With r2SCAN+rVV10, we obtain for the strontium lanthanum selenide Sr5LaSe6 (C2/m) a nearest neighbours (La–Se) of 3.06 Å and a nearest neighbours (Sr–Se) of 3.10 Å. Calculations on the sodium platinum germanide Na3Pt4Ge4 (I-43m) with r2SCAN yield a nearest neighbours (Pt–Ge) of 2.35 Å and a nearest neighbours (Na–Ge) of 3.13 Å. With r2SCAN, we obtain for the sodium manganese plutonium selenide Na3Mn2PuSe6 (C2/m) a nearest neighbours (Mn–Se) of 2.62 Å, a nearest neighbours (Pu–Se) of 2.80 Å and a nearest neighbours (Na–Se) of 2.89 Å. With r2SCAN+rVV10, we obtain for HgSnSe (Cmme) a nearest neighbours (Sn–Se) of 2.76 Å and a nearest neighbours (Hg–Hg) of 2.96 Å. Calculations on the rubidium yttrium neptunium telluride Rb2YNpTe4 (P2/m) with r2SCAN+rVV10 yield a nearest neighbours (Y–Te) of 3.11 Å, a nearest neighbours (Np–Te) of 3.16 Å and a nearest neighbours (Rb–Te) of 3.60 Å. With r2SCAN+rVV10, we obtain for C8H14CaCl2N6O4 (P-1) a nearest neighbours (O–H) of 0.98 Å, a nearest neighbours (N–H) of 1.01 Å, a nearest neighbours (C–H) of 1.08 Å, a nearest neighbours (C–O) of 1.26 Å, a nearest neighbours (C–N) of 1.33 Å and a nearest neighbours (H–Cl) of 2.09 Å. Calculations on CsPrGeI6 (P312) with r2SCAN+rVV10 yield a nearest neighbours (Ge–I) of 3.01 Å, a nearest neighbours (Pr–I) of 3.14 Å and a nearest neighbours (Cs–I) of 3.75 Å. With r2SCAN+rVV10, we obtain for ScP2S6 (R3) a nearest neighbours (P–S) of 2.01 Å and a nearest neighbours (Sc–S) of 2.59 Å. Calculations on the Hf-Co-Al compound Hf2CoAl8 (P4/mmm) with r2SCAN yield a nearest neighbours (Co–Al) of 2.41 Å, a nearest neighbours (Al–Al) of 2.57 Å and a nearest neighbours (Hf–Al) of 2.87 Å. Calculations on the Cr-Fe-Al compound Cr2FeAl (Immm) with r2SCAN yield a nearest neighbours (Cr–Cr) of 2.48 Å and a nearest neighbours (Fe–Al) of 2.48 Å. With r2SCAN, we obtain for the La-Au compound La2Au3 (Cmcm) a nearest neighbours (Au–Au) of 2.73 Å and a nearest neighbours (La–Au) of 3.07 Å. With r2SCAN, we obtain for the yttrium iron silicide YFeSi2 (P21/m) a nearest neighbours (Fe–Si) of 2.23 Å and a nearest neighbours (Y–Si) of 2.88 Å. Calculations on the Sc-Rh-In compound Sc4Rh5In (P4/mmm) with r2SCAN yield a nearest neighbours (Sc–Rh) of 2.75 Å and a nearest neighbours (Rh–In) of 2.79 Å. With r2SCAN+rVV10, we obtain for the rubidium sodium cerium chloride RbNaCeCl6 (P-31c) a nearest neighbours (Ce–Cl) of 2.63 Å, a nearest neighbours (Na–Cl) of 2.77 Å and a nearest neighbours (Rb–Cl) of 3.23 Å. With r2SCAN+rVV10, we obtain for Rb2CdCl2F2 (I4/mmm) a nearest neighbours (Cd–F) of 2.28 Å, a nearest neighbours (Cd–Cl) of 2.55 Å and a nearest neighbours (Rb–F) of 3.01 Å. Calculations on the gadolinium titanium oxide Gd7Ti8O26 (P1) with r2SCAN+U yield a nearest neighbours (Ti–O) of 1.78 Å and a nearest neighbours (Gd–O) of 2.14 Å. With r2SCAN, we obtain for Li2EuSiSe4 (I-42m) a nearest neighbours (Si–Se) of 2.28 Å, a nearest neighbours (Li–Se) of 2.57 Å and a nearest neighbours (Eu–Se) of 3.23 Å. Calculations on LiSrAmTeO6 (Pc) with r2SCAN yield a nearest neighbours (Te–O) of 1.92 Å, a nearest neighbours (Li–O) of 2.09 Å, a nearest neighbours (Am–O) of 2.36 Å and a nearest neighbours (Sr–O) of 2.49 Å. With r2SCAN+U, we obtain for the cesium molybdenum fluoride Cs3MoF8 (Cmc21) a nearest neighbours (Mo–F) of 1.94 Å and a nearest neighbours (Cs–F) of 2.97 Å. Calculations on the Y-Pd-Ga compound Y4Pd12Ga (Im-3m) with r2SCAN yield a nearest neighbours (Pd–Ga) of 2.40 Å, a nearest neighbours (Pd–Pd) of 2.76 Å and a nearest neighbours (Y–Pd) of 2.97 Å. With r2SCAN, we obtain for the copper nickel selenide Cu2NiSe3 (Cc) a nearest neighbours (Ni–Se) of 2.29 Å and a nearest neighbours (Cu–Se) of 2.36 Å. Calculations on the manganese gallium vanadium selenide Mn2GaV2Se8 (Imm2) with r2SCAN yield a nearest neighbours (Ga–Se) of 2.43 Å, a nearest neighbours (V–Se) of 2.43 Å and a nearest neighbours (Mn–Se) of 2.48 Å. With r2SCAN, we obtain for the Y-In-Bi compound Y10In3Bi3 (P-62m) a nearest neighbours (Y–In) of 3.10 Å and a nearest neighbours (Y–Bi) of 3.11 Å. Calculations on AgNpO2(SeO3) (P21/c) with r2SCAN yield a nearest neighbours (Se–O) of 1.70 Å, a nearest neighbours (Np–O) of 1.85 Å and a nearest neighbours (Ag–O) of 2.31 Å.